Calculated properties

| formula | space group | system | experimental value | theory | result |
|---|---|---|---|---|---|
| PbNb$_{2}$O$_{6}$ (lead metaniobate) | C2/m | - | PbNb2O6 (changbaiite, R3m): density = 6.48 g/cm³ | r²SCAN | volumetric mass density 6.07 g/cm3; energy above the convex hull of competing phases 21 meV atom⁻¹; crystal binding energy relative to isolated atoms 6.22 eV per atom |
| Heusler LiAg2In | Fm-3m | - | - | r²SCAN | E$_{f}$ -0.22 eV per atom |
| InP$_{3}$O$_{9}$ (indium metaphosphate) | P$\bar{1}$ | - | - | HSE | total magnetic moment per atom 0.00 μ_B/atom |
| reidite (ZrSiO4) | I41/a | neutral O vacancy | - | HSE | change in net spin moment caused by a single vacancy 0.00 μB |
| rock-salt zirconium carbide | - | (100) facet | ZrC (Fm-3m): work function = 3.8 eV | r2SCAN+rVV10 | work function φ 4.12 eV |
| YSnGe | Cmcm | - | - | r²SCAN | volumetric mass density 6.49 g/cm3; energy above the convex hull of competing phases -8 meV atom⁻¹; crystal binding energy relative to isolated atoms 4.42 eV per atom; N(E$_{F}$) 0.40 per eV per atom |
| CdAg$_{2}$GeSe$_{2}$S$_{2}$ | C2 | - | - | r2SCAN+rVV10 | volume 24.1 Å^3/atom |
| LaAsTe | Pnma | - | - | r2SCANh | computed min. direct gap 0.58 eV; volumetric mass density 6.56 g/cm3; energy above the convex hull of competing phases -43 meV atom⁻¹ |